Within r²SCAN+rVV10, monoclinic Li2MgSiTe4 in C2/m is found to have a calculated minimum direct band gap of 0.99 eV.

Within DFT-r2SCAN, monoclinic Ga3ZrO6 in P21/c is found to have a calculated band gap of 2.62 eV.

Within DFT-r2SCAN, LaCoC in P4/mmm is found to have a maximum atomic magnetic moment μ_max of 1.29 μ_B, a Js of 0.00 T, a spin polarization ratio at the Fermi energy (absolute value) of 0.00 % and an energy gain of the FM state over the most stable alternative spin configuration of -98 meV per magnetic atom.

Within DFT-r2SCAN, a (21-30)-oriented surface of hexagonal Li5NiN2 in P6/mmm is found to have a WF of 2.60 eV.

Within DFT-r2SCAN, tetragonal RuOs2O6 in P42/mnm is found to have a bulk elastic modulus of 290 GPa.

Within derived from the RPA on formation and cohesion (on r²SCAN's orbitals), orthorhombic YAlO3 is found to have a formation energy per oxygen atom in the random phase approximation of -6.19 eV.

Within DFT-r2SCAN, rhombohedral Si8C7ONH in R3m is found to have an atomic volume of 10.5 A^3/atom.

Within DFT-r2SCAN, a (010)-oriented surface of orthorhombic LiGe2P3 in Cmc21 is found to have a surface formation energy of 0.56 J/m^2.

Within DFT-r2SCAN, rhombohedral YMn3O5 in R3m is found to have an atomic volume of 12.8 A^3/atom.

orthorhombic Mg8Fe2O11 in C222 was studied in DFT-r2SCAN, where its maximum atomic magnetic moment μ_max equals 3.74 μ_B, its Js equals 0.00 T and its energy gain of the FM state over the most stable alternative spin configuration equals -345 meV per magnetic atom.

A (100)-oriented surface of cubic MgHfIrAl in F-43m was studied in DFT-r2SCAN, where its surface formation energy equals 1.76 J/m^2.

CrO(PO4) in P4/n was studied in r²SCAN+U, where its shear modulus μ equals 34 GPa and its Young's modulus E equals 80 GPa.

cubic CaSiO3 perovskite in Pm-3m was studied in DFT-r2SCAN, where its magnetic moment per atom equals 0.00 μB per atom.

tetragonal Sn2VO6 in P42/mnm was studied in r²SCAN+U+rVV10, where its magnetic moment per atom equals 0.00 μB per atom.

GaBAs2 in I-42d was studied in r²SCANh, where its calculated minimum direct band gap equals 1.70 eV, its crystal density equals 5.43 g cm⁻³ and its formation energy ΔEcp relative to the most competing phases equals 113 meV atom⁻¹.

Within RPA on RPBE's orbitals, for r²SCAN's lowest face, rhombohedral TaNb8Ge in R-3m is found to have a γ_RPA of 2.25 J/m^2.

orthorhombic PdS2 in Pbca was studied in DFT-HSE06, where its calculated minimum direct band gap equals 1.66 eV.

Within DFT-r2SCAN, MnBe3 in P-4m2 is found to have a shear modulus μ of 147 GPa and a Young's modulus E of 309 GPa.

Within DFT-r2SCAN, hexagonal WSiC2 in P63/mmc is found to have a crystal density of 10.64 g cm⁻³, a formation energy ΔEcp relative to the most competing phases of 483 meV atom⁻¹, a cohesive energy of the solid of 6.72 eV atom⁻¹ and a DOS(EF) of 0.04 per eV per atom.

Sc6Co8Ir8Si7 in Fm-3m was studied in DFT-r2SCAN, where its shear modulus μ equals 100 GPa and its Young's modulus E equals 256 GPa.

orthorhombic PdNbO4 in Imm2 was studied in DFT-r2SCAN (remark: the magnetic order is undecided), where its maximum atomic magnetic moment μ_max equals 0.37 μ_B, its Js equals 0.13 T, its spin polarization ratio at the Fermi energy (absolute value) equals 95 % and its energy gain of the FM state over the most stable alternative spin configuration equals 2 meV per magnetic atom.

Within DFT-r2SCAN, monoclinic YAu3O6 in C2/m is found to have an atomic volume of 14.1 A^3/atom.

Within DFT-r2SCAN, the (10-11) surface of Cs2RbK6P3 in P-3m1 (remark: may be polar) is found to have a surface formation energy of 0.40 J/m^2.

Within DFT-r2SCAN, monoclinic ScVO4 in P2/c is found to have a magnetic moment per atom of 0.00 μB per atom.

Within r²SCAN+rVV10, rhombohedral HfZnP in R-3m is found to have a calculated band gap of 0.00 eV.

Within DFT-r2SCAN, a (110)-oriented surface of orthorhombic Ti4Cr2Ge5 in Ibam is found to have a surface formation energy of 1.33 J/m^2.

triclinic Ti15VO24 in P1 was studied in r²SCAN+U, where its crystal density equals 4.44 g cm⁻³ and its formation energy ΔEcp relative to the most competing phases equals 9 meV atom⁻¹.

Within r²SCAN+U, monoclinic AlV2O4 in Cm is found to have a maximum atomic magnetic moment μ_max of 1.84 μ_B, a Js of 0.00 T and an energy gain of the FM state over the most stable alternative spin configuration of -196 meV per magnetic atom.

triclinic SrCuS2O6 in P-1 was studied in DFT-r2SCAN (remark: the magnetic order is undecided), where its magnetic moment per atom equals 0.05 μB per atom.

trigonal Fe3BeSi2 in P-3m1 was studied in DFT-r2SCAN, where its calculated band gap equals 0.00 eV.

rhombohedral NiCo3S4 in R-3m was studied in r²SCAN+rVV10, where its atomic volume equals 14.4 A^3/atom.

Within r²SCAN+rVV10, Sc2MgGeP4 in R-3m is found to have an E_f of -0.84 eV atom⁻¹.